Computed values

Al₂MgGeN₄ (No. 31), wavelength: 589 / HSE06 with independent particles, at 589 nm / real part of the refractive index at 589 nm from HSE06 bands (provided the direct gap exceeds the photon energy): 2.06 / birefringence Δn at 589 nm from the HSE06 band structure (for a photon energy below the direct gap): 0.032
zirconium phosphite (No. 164), wavelength: 589 / HSE06 with independent particles, at 589 nm / real part of the refractive index at 589 nm from HSE06 bands (provided the direct gap exceeds the photon energy): 1.68 / birefringence Δn at 589 nm from the HSE06 band structure (for a photon energy below the direct gap): 0.066
Al₂ZnGeN₄ (No. 121), wavelength: 589 / HSE06 with independent particles, at 589 nm / real part of the refractive index at 589 nm from HSE06 bands (provided the direct gap exceeds the photon energy): 2.14 / birefringence Δn at 589 nm from the HSE06 band structure (for a photon energy below the direct gap): 0.008